Computed values

| compound | space group | system | functional | remark | electron affinity χ [eV] |
|---|---|---|---|---|---|
| orthorhombic distrontium germanide | - | (001) surface plane, terminated by Sr over Ge, from the bulk band edges | HSE06 | - | 1.70 |
| MgNb2O4 | Pbcm | (011) surface plane, terminated by 2 O over MgNb, from the bulk band edges | HSE06 | - | 2.69 |
| MnSiO3 | P21/c | (100) surface, ending in half a plane of Mn over 2 O, O and Si, from the bulk band edges | r²SCAN+U | - | 0.88 |
| Dy2Cu(SO4)2(TeO3)2 | P-1 | (011) surface, ending in half a plane of O over half a plane of S2O2, O, half a plane of O and Dy, from the bulk band edges | r2SCAN | 4f levels left out | 6.97 |